When the reaction Cl* + Hf(MeCp)2Me(OMe) → Me* + Hf(MeCp)2Cl(OMe) (Hf(MeCp)2Me(OMe) = methoxo(methyl)bis(methylcyclopentadienyl)hafnium) on alpha-cristobalite SiO2(101) with a surface Cl concentration of 4.9 atoms nm⁻² (1.63 nm² cell) is calculated with r2SCAN+rVV10, the q_Bader of the reacting Si atom at the transition state is 3.22 e, the q_Bader of the reacting Cl atom at the transition state is -0.78 e, the q_Bader of the reacting Hf atom at the transition state is 2.30 e and the q_Bader of the reacting C atom at the transition state is -0.63 e.